Relaxed structures from a DFT study of a free-standing 0.69 nm thick (100) film of NbAs (I41md); 4 atomic layers, with 2.4 N atoms/nm² adsorbed in an ordered layer on the top face

They can include metastable forms, forms that only their symmetry keeps from distorting, and reference structures, such as a clean host or a free molecule. Many lattices were held, and may come from another functional.

A film (8 As, 1 N and 8 Nb atoms), relaxed in PBEsol:
17
Lattice="3.4692 0 0 0 11.7848 0 0 0 20.2" pbc="T T F"
As 3.463 10.032 7.366
As 1.699 1.197 7.496
Nb 3.446 3.12 7.81
Nb 1.782 5.472 7.822
Nb 1.758 8.881 8.989
Nb 3.421 0.105 9.144
As 0.05 6.872 9.09
As 1.69 3.775 9.56
As 0.004 9.775 10.659
As 1.656 0.82 11.073
Nb 3.327 2.829 11.22
Nb 1.99 6.003 11.199
N 0.294 4.858 11.48
Nb 1.723 9.057 12.434
Nb 3.429 11.382 12.54
As 1.357 4.044 12.997
As 0.064 7.223 13.004

A film (8 As, 1 N and 8 Nb atoms), relaxed in PBEsol:
17
Lattice="3.4692 0 0 0 11.7848 0 0 0 20.2" pbc="T T F"
As 3.465 9.773 7.286
As 1.73 1.35 7.395
Nb 3.465 3.195 8.04
Nb 1.73 5.409 8.05
Nb 3.464 11.76 8.834
Nb 1.73 8.784 9.003
As 3.465 6.774 9.381
As 1.731 3.813 9.949
As 1.729 0.864 10.645
As 3.465 9.839 10.616
Nb 1.731 6.041 11.303
Nb 3.467 3.192 11.948
Nb 3.464 11.747 12.245
Nb 1.73 9.198 12.393
As 3.465 7.333 12.771
N 1.732 2.643 12.879
As 1.732 4.534 13.541

A film (8 As, 1 N and 8 Nb atoms), relaxed in PBEsol:
17
Lattice="3.4692 0 0 0 11.7848 0 0 0 20.2" pbc="T T F"
As 3.464 10.054 7.428
As 1.731 1.371 7.544
Nb 1.729 5.59 7.722
Nb 3.466 3.283 7.799
Nb 1.729 8.918 9.033
Nb 3.465 0.171 9.135
As 3.464 6.883 9.17
As 1.731 3.984 9.591
As 3.464 9.848 10.732
As 1.73 1.025 10.987
Nb 1.73 6.109 11.116
Nb 3.465 3.064 11.257
Nb 3.466 11.569 12.519
As 1.73 4.209 12.849
As 3.465 7.079 12.751
Nb 1.732 9.177 12.761
N 3.468 9.985 13.656

A film (8 As, 1 N and 8 Nb atoms), relaxed in PBEsol:
17
Lattice="3.4692 0 0 0 11.7848 0 0 0 20.2" pbc="T T F"
As 3.333 9.929 7.376
As 1.711 1.34 7.47
Nb 0.013 3.243 7.822
Nb 1.611 5.634 7.856
Nb 3.425 0.105 9.008
Nb 1.574 8.835 9.03
As 3.335 6.811 9.363
As 1.772 3.898 9.603
As 3.29 9.842 10.653
As 1.704 0.918 10.899
Nb 0.074 2.937 11.224
Nb 1.471 5.909 11.277
Nb 1.513 9.119 12.415
Nb 3.424 11.588 12.421
N 0.848 4.369 12.64
As 3.205 7.235 12.756
As 2.607 3.73 13.463

A film (8 As, 1 N and 8 Nb atoms), relaxed in PBEsol:
17
Lattice="3.4692 0 0 0 11.7848 0 0 0 20.2" pbc="T T F"
As 3.468 10.016 7.348
As 1.733 1.28 7.519
Nb 1.733 5.502 7.719
Nb 3.468 3.196 7.775
Nb 1.733 8.866 8.943
Nb 3.468 0.091 9.11
As 3.468 6.808 9.161
As 1.733 3.882 9.58
As 3.468 9.736 10.653
As 1.733 0.937 10.966
Nb 1.733 6.001 11.059
Nb 3.468 2.946 11.225
Nb 1.733 8.91 12.363
Nb 3.468 11.335 12.617
As 1.733 4.131 12.84
As 3.468 7.004 12.801
N 1.733 10.693 13.421

A film (8 As, 1 N and 8 Nb atoms), relaxed in r2SCAN:
17
Lattice="3.4692 0 0 0 11.7848 0 0 0 20.2" pbc="T T F"
As 3.468 9.986 7.321
As 1.733 1.267 7.444
Nb 3.468 3.204 7.726
Nb 1.733 5.491 7.677
Nb 1.733 8.887 8.943
Nb 3.468 0.076 9.07
As 3.468 6.816 9.141
As 1.733 3.897 9.561
As 3.468 9.757 10.687
As 1.733 0.932 10.964
Nb 1.733 5.998 11.089
Nb 3.468 2.953 11.224
Nb 1.733 8.907 12.402
Nb 3.468 11.361 12.662
As 1.733 4.103 12.857
As 3.468 7.004 12.867
N 1.733 10.697 13.466

A film (8 As, 1 N and 8 Nb atoms, net moment 0.6 μB), relaxed in r2SCAN:
17
Lattice="3.4692 0 0 0 11.7848 0 0 0 20.2" pbc="T T F"
As 3.468 9.988 7.319
As 1.733 1.265 7.453
Nb 3.468 3.193 7.721
Nb 1.733 5.509 7.685
Nb 1.733 8.888 8.939
Nb 3.468 0.075 9.073
As 3.468 6.812 9.152
As 1.733 3.893 9.55
As 3.468 9.752 10.686
As 1.733 0.935 10.964
Nb 1.733 5.995 11.089
Nb 3.468 2.956 11.221
Nb 1.733 8.907 12.402
Nb 3.468 11.36 12.659
As 1.733 4.103 12.856
As 3.468 7.005 12.867
N 1.733 10.7 13.465
